DFT results

crystal & space group & case & theory & remark & formation enthalpy [eV] \\
\hline
CoIrW$_2$ & P4/mmm & neutral antisite Co on the Ir sublattice (CoIr), 32-atom cell, from the pure elements & r2SCAN & - & 1.12 \\
Al$_4$Mo$_2$Sc & I4/mmm & neutral interstitial C (C$_{i}$), 28-atom cell, from the pure elements & HSE06 & doubtful: it includes the strain energy of another functional's geometry & 1.50 \\
IrRuY$_4$ & C2/c & neutral vacant Ru site (VRu), 24-atom cell, from the pure elements & PET-OMat-S (machine-learned potential) & - & 1.64 \\
Sr2LaMn2O7 & I4/mmm & neutral O vacancy (site 1 of 3), 48-atom cell, from the pure elements & HSE06 & doubtful: it includes the strain energy of another functional's geometry & 2.37 \\
SnMg$_4$SiO$_8$ & C2/m & neutral O interstitial (O$_{i}$), 28-atom cell, from the pure elements & MACE-MPA-0 (machine-learned potential) & - & 1.16 \\
Pt$_2$BaAs$_2$ & I4/mmm & neutral antisite Pt on the As sublattice (PtAs) (6-fold site), 30-atom cell, from the pure elements & PBEsol & - & 1.20 \\
Ag$_2$SbTe$_2$Se & Cm & neutral antisite Se on the Ag sublattice (SeAg), 36-atom cell, from the pure elements & r2SCAN & doubtful: it includes the strain energy of another functional's geometry & 0.48 \\
BiAgSBr$_2$ & Cmcm & neutral antisite Bi on the Ag sublattice (BiAg), 30-atom cell, from the pure elements & HSE06+D3(BJ) & doubtful: it includes the strain energy of another functional's geometry & 1.83 \\